Crystal & System & Method & Remark & Initial-state O 1s core-level shift (CLS) from the mean O binding energy in the defect-free film [eV] & O 1s BE shift (initial state only, same atom, defective minus pristine) [eV] \\
\hline
InGaZnO4 in the amorphous phase & O atom (bonded to 2 Ga and 1 Zn; 2.53 Å from the defect) at interstitial H (charge -1; as H on metal; nearest metals Ga at 1.7 Å, Zn at 1.7 Å, Zn at 2.8 Å, Ga at 3.1 Å and Zn at 3.2 Å) & r2SCAN meta-GGA & not checked against measurements; a learned potential made the glass; usually not the lowest form at this charge; without the cell's charged background, about 0.2 eV higher per unit of positive charge; with the core hole its sign may differ & -0.25 & -0.10 \\